DFT results

Calculations on oxygen vacancy with incorporated hydrogen near the interface between amorphous Al$_2$O$_3$ and the amorphous SiO$_2$ beneath it (depth in a-Al$_2$O$_3$ = 5.2 Å, relative to interface 1) with r²SCAN (remark: one site in one model; includes a wider rearrangement of the stack; a lower structure may be missing; the passivant doesn't stay bonded at the defect; binding against interstitial H probably comes from the glass's unlike sites, not an attraction; its depth differs with its charge; not checked against measurements) yield a H binding energy relative to interstitial H 2.1 Å into a-Al$_2$O$_3$, positive if bound, E$_F$ at midgap of a-Al$_2$O$_3$ of 1.35 eV.